DFT results

cubic BaRh4Bi12 intermetallic (space group Im-3) / r²SCAN+rVV10 / wavelength of the reflectance dip 400 nm / reflectance at the local minimum of the reflection spectrum 54 %
TiRuAl (space group Cmcm) / r²SCAN / wavelength of the reflectance dip 450 nm / reflectance at the local minimum of the reflection spectrum 48 %
orthorhombic Ba2AgZn2 intermetallic (space group Amm2) / r²SCAN / wavelength of the reflectance dip 630 nm / reflectance at the local minimum of the reflection spectrum 57 %
Ba4Mg3In (space group P4/mmm) / r²SCAN / wavelength of the reflectance dip 690 nm / reflectance at the local minimum of the reflection spectrum 49 %
LaRu2PdGa4 (space group R-3m) / r²SCAN / wavelength of the reflectance dip 400 nm / reflectance at the local minimum of the reflection spectrum 44 %
hexagonal Y3Mg3Rh2Ir intermetallic (space group P-62m) / r²SCAN / wavelength of the reflectance dip 400 nm / reflectance at the local minimum of the reflection spectrum 54 %
ZrTi2Ga4 (space group I4/mmm) / r²SCAN / wavelength of the reflectance dip 560 nm / reflectance at the local minimum of the reflection spectrum 44 %
Ba2Ag3InSb4 (space group P-4m2) / r²SCAN+rVV10 / wavelength of the reflectance dip 670 nm / reflectance at the local minimum of the reflection spectrum 41 %